When CaPtN (space group P4/mmm) is calculated with rev-vdW-DF2, the enthalpy of formation is -0.8 eV atom⁻¹.
We ran optB86b-vdW on PtIrSi (space group P4/nmm) and found that its enthalpy of formation is -0.4 eV atom⁻¹.
When GaAl₂P₂Sb (space group Imm2, no. 44) is calculated with PET-OMAD-S (machine-learned potential), the enthalpy of formation is -0.3 eV atom⁻¹.
When titanium molybdenum nitride (TiMoN) (space group Imma, no. 74) is calculated with HSE06, the enthalpy of formation is -0.9 eV atom⁻¹.
We ran LDA on Cd₃NCl₂I (space group Pm, no. 6) (remark: doubtful: it includes the strain energy of another functional's geometry) and found that its enthalpy of formation is -0.6 eV atom⁻¹.
When Ru₂Rh intermetallic (space group C2/c, no. 15) is calculated with PET-OMat-S (machine-learned potential), the enthalpy of formation is 0.0 eV atom⁻¹.
When Y₂PtZn intermetallic (space group P4/mmm, no. 123) is calculated with rMS-RPBEl, the enthalpy of formation is -0.8 eV atom⁻¹.
When rubidium aluminum silicide (RbAlSi) (space group P6₃/mmc, no. 194) is calculated with PBEsol, the enthalpy of formation is 0.0 eV atom⁻¹.
We ran AM05 on Hf₂Ag intermetallic (space group I4/mmm, no. 139) and found that its enthalpy of formation is -0.1 eV atom⁻¹.
When sodium mercury bismuth fluoride (NaHgBiF₆) (space group P3, no. 143) is calculated with RPA@r2SCAN (remark: doubtful: it includes the strain energy of another functional's geometry), the enthalpy of formation is -2.3 eV atom⁻¹.
When AgInSn intermetallic (space group P4₂/mmc, no. 131) is calculated with PET-MAD-S 1.6 (machine-learned potential), the enthalpy of formation is 0.0 eV atom⁻¹.
We ran HSE06 on WRu₂Pt intermetallic (space group P4/mmm, no. 123) (remark: doubtful: it includes the strain energy of another functional's geometry) and found that its enthalpy of formation is -0.2 eV atom⁻¹.
We ran MACE-MPA-0 (machine-learned potential) on ZnCu₃ intermetallic (space group Fm-3m, no. 225) and found that its enthalpy of formation is 0.0 eV atom⁻¹. Experiment gives ZnCu3 (phase not stated) a formation enthalpy of -30.1 kJ/mol, or -0.0781 eV/atom (298 K).
When WReS3Te (space group P3m1) is calculated with rVV10, the enthalpy of formation is -0.5 eV atom⁻¹.
We ran MACE-MPA-0+D3(BJ) (machine-learned potential) on Rh₄As₄SeS₃ (space group Cm, no. 8) and found that its enthalpy of formation is -0.7 eV atom⁻¹.
We ran BLYP on scandium gallium fluoride (ScGaF₆) (space group Fm-3m, no. 225) (remark: doubtful: it includes the strain energy of another functional's geometry) and found that its enthalpy of formation is -3.5 eV atom⁻¹.